First-principles data

BiK3Cl6 (P2_1/c, #14) by r²SCAN+rVV10 → field gradient Vzz (Bi) 3.06 ×10²¹ V/m², field gradient's asymmetry (Bi) 0.90, quadrupole coupling size (Bi) 31.2 MHz, highest NQR line (Bi) 4.84 MHz